Calculated properties

Within hybrid DFT (HSE06), Zr_Hf in cubic HfPdCuGa intermetallic (F4̄3m, No. 216) (1-in-8 replacement) is found to have an energy of substitution of -0.18 eV.

Within DFT (r2SCAN), Ir_Ge in thortveitite-type Sc₂Ge₂O₇ (C2/m, No. 12) (1-in-6 replacement) is found to have an energy of substitution of 5.44 eV.

Ir substituting for Cd in zinc-blende CdS (F-43m) (1 in 16) was studied in BLYP (remark: doubtful: it includes the strain energy of another functional's geometry), where its energy of substitution equals 3.14 eV.

Within DFT-PBEsol, S_O (site 1 of 4) in monoclinic calcium gallium oxide CaGa₄O₇ (C2/c, No. 15) (1-in-14 replacement) is found to have an energy of substitution of 2.91 eV.

Ta_W in tetragonal tungsten molybdenum oxide W₄MoO₁₂ (I4/mmm, No. 139) (1-in-8 replacement) was studied in DFT-PBEsol (remark: doubtful), where its energy of substitution equals -2.48 eV.

Within TM, Hf substituting for Zr (site 1 of 2) in ZrNiSi (Imm2) (1 in 8) (remark: doubtful: it includes the strain energy of another functional's geometry) is found to have an energy of substitution of 0.11 eV.

Y_Sr in monoclinic strontium bismuth oxide SrBi₂O₄ (C2/m, No. 12) (1-in-4 replacement) was studied in rev-vdW-DF2 (remark: doubtful: it includes the strain energy of another functional's geometry), where its energy of substitution equals -0.98 eV.

Within hybrid DFT (HSE06), Re_Ta in L12 TaRh₃ (Pm3̄m, No. 221) (1-in-8 replacement) is found to have an energy of substitution of 2.88 eV.

Within TM, Sb_Ge in tetragonal strontium palladium silver germanide SrPdAgGe₂ (I4̄m2, No. 119) (1-in-10 replacement) (remark: doubtful: it includes the strain energy of another functional's geometry) is found to have an energy of substitution of -0.21 eV.

P substituting for N (6-fold site) in CaTiN2 (Pmmn) (1 in 16) was studied in r²SCAN+D3(BJ), where its energy of substitution equals 1.37 eV.

Within MACE-MPA-0 (machine-learned potential), Ni_Cr in tetragonal rubidium chromium hydride Rb₂CrH₅ (P4/mmm, No. 123) (1-in-4 replacement) (remark: not the ground state) is found to have an energy of substitution of -0.28 eV.

Within DFT (r2SCAN), Au_Co in hexagonal LaCoNi intermetallic (P6̄m2, No. 187) (1-in-8 replacement) is found to have an energy of substitution of -1.56 eV.

Within hybrid DFT (HSE06), I substituting for S in GaS (R-3m) (1 in 14) (remark: doubtful: it includes the strain energy of another functional's geometry) is found to have an energy of substitution of 2.66 eV.

Within SG4, B_N (next to 4 Ti and 2 Zr) in monoclinic hafnium zirconium titanium nitride HfZr₂Ti₃N₆ (P2/m, No. 10) (1-in-12 replacement) (remark: doubtful: it includes the strain energy of another functional's geometry) is found to have an energy of substitution of 2.22 eV.

Ni substituting for Fe in Fe2B (I4/mcm) (1 in 16) was studied in DFT-PBEsol, where its energy of substitution equals 0.22 eV.

Ga_Zn (site 3 of 4) in trigonal Cd₄Zn₄S₇Se (P3m1, No. 156) (1-in-12 replacement) was studied in DFT-PBEsol, where its energy of substitution equals 1.23 eV.

Within SevenNet-l3i5 (machine-learned potential), Cd_Cu in tetragonal copper indium iron selenide Cu₂InFeSe₄ (I4̄2m, No. 121) (1-in-8 replacement) is found to have an energy of substitution of -0.55 eV.

Mo substituting for W in VWGeSi3 (Amm2) (1 in 6) was studied in r²SCAN-L (remark: doubtful: it includes the strain energy of another functional's geometry), where its energy of substitution equals -0.44 eV.

Within PET-OMat-S (machine-learned potential), Sb substituting for Te in Ag2CdSnTe4 (I-42m) (1 in 16) is found to have an energy of substitution of 0.93 eV.

Within DFT (r2SCAN), Ta_Hf in monoclinic HfMn₂Ga₅ intermetallic (C2/m, No. 12) (1-in-4 replacement) is found to have an energy of substitution of 1.21 eV.

Bi_Ag in rhombohedral strontium silver selenide SrAg₃Se₃ (R3̄, No. 148) (1-in-12 replacement) was studied in rev-vdW-DF2 (remark: doubtful: it includes the strain energy of another functional's geometry), where its energy of substitution equals -0.64 eV.

Within PET-OMat-S (machine-learned potential), Ag_In in tetragonal InSn₃ intermetallic (I4/mmm, No. 139) (1-in-9 replacement) is found to have an energy of substitution of 0.04 eV.

Within hybrid DFT (HSE06), In_Mg in orthorhombic Mg₂LaPt intermetallic (Cmcm, No. 63) (1-in-12 replacement) is found to have an energy of substitution of -0.55 eV.

Within rVV10, Cl_Te (site 1 of 3) in trigonal NbW₃S₅Te₃ (P3m1, No. 156) (1-in-12 replacement) (remark: doubtful: the cells may differ in a second way, such as a distortion that only some of them made, so their differences needn't come from the stated change) is found to have an energy of substitution of -0.71 eV.

Within DFT-PBEsol, Ag_Sr in monoclinic strontium zirconium titanium oxide Sr₂ZrTiO₆ (C2/m, No. 12) (1-in-6 replacement) is found to have an energy of substitution of 7.46 eV.

Sn_Ta in M-type GdTaO₄ (1-in-4 replacement) was studied in DFT (r2SCAN), where its energy of substitution equals 7.34 eV.

Ge_Sn (site 3 of 3) in monoclinic Mg₆Sn₅Bi intermetallic (C2/m, No. 12) (1-in-10 replacement) was studied in DFT (LDA) (remark: doubtful: it includes the strain energy of another functional's geometry), where its energy of substitution equals 0.23 eV.

Within r²SCAN+SOC, vanadium at the Mo position in Mo₂GaC MAX phase (1-in-16 replacement) is found to have an energy of substitution of -0.99 eV.

Within SevenNet-l3i5 (machine-learned potential), Ta_Zr in rhombohedral Zr₂FeAl₃ intermetallic (R3̄m, No. 166) (1-in-8 replacement) is found to have an energy of substitution of 0.49 eV.

N_O in cubic yttrium copper oxide YCu₆O₈ (Fm3̄m, No. 225) (1-in-32 replacement) was studied in hybrid DFT (HSE06) (remark: doubtful: it includes the strain energy of another functional's geometry), where its energy of substitution equals 3.61 eV.

Within AM05, Ti_Sc in Heusler ScPd₂Sn (1-in-8 replacement) (remark: doubtful: it includes the strain energy of another functional's geometry) is found to have an energy of substitution of 0.95 eV.

Zn_Al (8-fold site) in rhombohedral LaPt₄Al₃ intermetallic (R3̄m, No. 166) (1-in-21 replacement) was studied in PET-OMat-S (machine-learned potential), where its energy of substitution equals 1.02 eV.